PdNiCo2Fe2 (P3m1), superlattice period 2 + 2 by GGA-PBEsol => volume 11.5 Å³ per atom
ScY2GaN4 (R-3m) by SevenNet-l3i5 (machine-learned potential) => volume 12.7 Å³ per atom